With one-shot HSE06 on r2SCAN+rVV10 orbitals and geometries, we obtain for a free-standing (100) film of 10 cation layers cut from tetragonal (P42/nmc) Hf0.5Zr0.5O2 (indexed on a 3.6 × 3.6 × 5.2 Å cell, Hf and Zr in alternate planes, bare) (remark: not checked against measurements; it may have no barrier to the lower form; only metastable; the k-mesh can miss a band edge) a mean ionization potential (IP) of the top and bottom surfaces of 6.91 eV, an electron affinity averaged over both surfaces of 1.99 eV and a calculated energy band gap (counting any surface states) of 4.92 eV. Calculations on a free-standing (100) film of 6 cation layers cut from antipolar orthorhombic (Pbca) HfO2 (indexed on a 10.0 × 5.2 × 5.0 Å cell, with 1 × (O replaced by 2 F) on each face per 26 Å² cell) with one-shot HSE06 on r2SCAN+rVV10 orbitals and geometries (remark: not checked against measurements; the k-mesh can miss a band edge) yield a mean ionization potential (IP) of the top and bottom surfaces of 9.83 eV, an electron affinity averaged over both surfaces of 3.71 eV and a calculated energy band gap (counting any surface states) of 6.12 eV. With one-shot HSE06 on r2SCAN+rVV10 orbitals and geometries, we obtain for an unsupported 5-cation-layer (111) slab cleaved from ferroelectric o-ZrO2 (Pca21) (polar c axis, 1×2 supercell, 3 OH⁻ adsorbed on the positive surface and as many H⁺ on the negative surface per 92 Å² cell) (remark: not checked against measurements; sensitive to the arrangement of H; the k-mesh can miss a band edge) an ionization energy at the positive polar face of 7.12 eV, an IE of the P⁻ face of 6.45 eV, an EA (positive polar face) of 2.01 eV, an electron affinity χ of the negatively poled surface of 1.35 eV and a calculated energy band gap (counting any surface states) of 5.10 eV.